Calculated properties

1. Pb₂TaNbO₇ (space group Amm2): SCAN+rVV10 (remark: doubtful: it includes the strain energy of another functional's geometry) E_form -2.46 eV per atom
2. ZrHf₂Al₄ (space group I4/mmm): DFT-PBEsol E_form -0.36 eV per atom